Q: What does LDA (VWN) give for Sn₃Ga₃Au₂CuZr₃ (No. 2)?
A: The density of states within about 0.4 eV of the Fermi level is 0.411 states/eV per atom.

Q: What does rVV10 give for In₄Se₃S (No. 160) (-1% biaxial strain in the (0001) plane)?
A: The volume is 29.4 Å³ per atom.

Task: estimate the PET-OMAD-S (machine-learned potential) result for CaTi2Ga4 (I4/mmm) (remark: without LO-TO splitting).
Answer: highest zone-center phonon 276 cm⁻¹

Task: estimate the PBEsol result for GaNaSe₂ (No. 164).
Answer: electron effective mass 0.37 electron masses